Simulation summary

formula & symmetry & functional & splitting of the top two valence bands [eV] \\
\hline
MgSn2O5 & Cmcm & DFT-r2SCAN & 0.14 \\
C4H8N4O2 & P-1 & r²SCAN+rVV10 & 0.02 \\
Mg2SiS4 & I-42m & DFT-r2SCAN & 0.25 \\
CsTl2AlF6 & R-3m & DFT-r2SCAN & 0.04 \\
Rb3YF6 & I4/mmm & DFT-r2SCAN & 0.00 \\
C10H12N4O2SZn & P-1 & r²SCAN+rVV10 & 0.07 \\
TiGeSe6 & C2/m & r²SCAN+rVV10 & 0.04 \\
HgPSe2S & P-1 & r²SCAN+rVV10 & 0.44 \\
PbAl2O5 & Cmcm & DFT-r2SCAN & 0.00 \\
Tl2ThBr6 & P21/c & r²SCAN+rVV10 & 0.00 \\
Ca3Lu4O9 & R3 & DFT-r2SCAN & 0.00 \\
Cs3ScV2O8 & P-3m1 & DFT-r2SCAN & 0.00 \\
Cs2AgAlAs2 & Ibam & r²SCAN+rVV10 & 0.21 \\
Ba2SrBi2 & P-3m1 & r²SCAN+rVV10 & 1.06 \\
SnH4 & C2/c & r²SCAN+rVV10 & 0.14 \\
C6H20N6O8Pt & P-1 & r²SCAN+rVV10 & 0.15 \\
Cs4AuSF & I4mm & r²SCAN+rVV10 & 0.00 \\
Tl3SeF & P21/m & r²SCAN+rVV10 & 0.70 \\
KInZrCl6 & P-31c & r²SCAN+rVV10 & 0.31 \\
Rb4Ac3InO8 & R-3m & DFT-r2SCAN & 0.00 \\
LiBa2GaS4 & P21/m & r²SCAN+rVV10 & 0.12 \\
LiMg4Ru2H13 & P63/mmc & DFT-r2SCAN & 0.00 \\
C7H5AgN2 & P21/c & r²SCAN+rVV10 & 0.00 \\
CaLaMgTaO6 & Pc & DFT-r2SCAN & 0.00 \\